Crystal & Case & Functional & Remark & Reaction energy for chemisorption from the gas, with reaction at the surface (negative = exothermic) [eV] \\
\hline
AlMe2(OiPr) adsorbed on bare β-Ga2O3(010) & coverage 0.73 per nm², reacted: split into AlC4H10O (on Ga and O) and CH3 (on Ga), 1 Al-C bond opened & r2SCAN+rVV10 & not checked against measurements; counts from the monomer, though the vapour can be largely dimers; the surface is metastable, as it has a lower form; other products may be lower & -6.47 \\
acetic acid adsorbed on AlN(0001), with OH on three in four of the top Al atoms and H2O on the rest & coverage 1.00 per nm², reacted: split into C2H3O2 (on Al) and H (on O), 1 O-H bond opened & ωB97M-V//r2SCAN+rVV10 & not checked against measurements; the slab has an unscreened polarization field; the surface is metastable, as it has a lower form; other products may be lower & -0.88 \\
W(CO)6 on aminated m-HfO2(001) (3.8 bridging NH2 and 3.8 bridging OH per nm²) & coverage 0.95 per nm², reacted: WC6H2NO6 (with NH2 from the surface, on Hf) & HSE06-D3//r2SCAN+rVV10 & not checked against measurements; the surface is metastable, as it has a lower form; other products may be lower & -1.12 \\
MoCl5 adsorbed on amorphous Al2O3 with 7.2 F per nm² & coverage 0.90 per nm², reacted: split into MoCl4 (on Al and O) and Cl (on Al), 1 Mo-Cl bond opened & rev-vdW-DF2//r2SCAN+rVV10 & not checked against measurements; one small patch, and a learned potential made the glass; the surface is metastable, as it has a lower form; other products may be lower & -1.51 \\
SiMe3Cl adsorbed on bare β-Si3N4(10-10) & coverage 0.76 per nm², reacted: split into SiC3H9 (on N) and Cl (on Si), 1 Si-Cl bond opened & r2SCAN+rVV10 & not checked against measurements; other products may be lower & -3.87 \\
hexafluoroacetylacetone (enol) adsorbed on fluorinated bixbyite Y2O3(111), with 3.1 bridging F per nm² & coverage 0.52 per nm², reacted: split into C5HO2F6 (on Y) and H (on O), 1 O-H bond opened & r2SCAN+rVV10 & not checked against measurements; other products may be lower & -3.03 \\
acetylacetone (enol) adsorbed on bare rutile GeO2(110) & coverage 0.93 per nm², reacted: split into C5H7O2 (on Ge) and H (on O), 1 O-H bond opened & rev-vdW-DF2//r2SCAN+rVV10 & depends on the slab's thickness; other products may be lower & -2.07 \\
SiH2I2 on fluorinated anatase TiO2(101) (5.2 terminal and 5.2 bridging F per nm²) & coverage 0.86 per nm², reacted: split into SiH2FI (with F from the surface, unbound) and I (on Ti), 1 I-Si bond opened & HSE06-D3//r2SCAN+rVV10 & not checked against measurements; other products may be lower & -0.90 \\
monatomic N adsorbate on a slab of Co(0001) with H filling every fcc hollow & coverage 1.19 per nm², reacted: NH (with H from the surface, on Co) & vdW-DF2 & not checked against measurements; other products may be lower & -4.95 \\
trimethylgallium adsorbed on an adsorbate-free Nb(110) surface & coverage 0.81 per nm², reacted: split into GaCH3 (on Nb) and 2 × CH3 (on Nb), 2 Ga-C bonds opened & rev-vdW-DF2 & the same calculation in r2SCAN+rVV10 missed its lab check; other products may be lower & -3.20 \\
Hf(NEtMe)4 adsorbed on Ge(100)-(2×1), with one OH and one H on each dimer, and every OH on the same side of the row & coverage 0.39 per nm², reacted: HfC12H33N4 (with H from the surface, on O) & r2SCAN+rVV10 & not checked against measurements; other products may be lower & -2.52 \\
SiH2(NHtBu)2 adsorbed on hydroxylated rutile SnO2(110), with 4.7 terminal OH and 4.7 bridging OH per nm² & coverage 0.58 per nm², reacted: its Si on 1 O, rearranged, and in the adsorbate 1 Si-H bond opened and 1 N-H bond formed, and in the surface 1 O-H bond opened and 1 O-H bond formed & rev-vdW-DF2//r2SCAN+rVV10 & not checked against measurements; electrons probably enter the slab's conduction band, so it's sensitive to the cell and method; depends on the slab's thickness; other products may be lower & -2.65 \\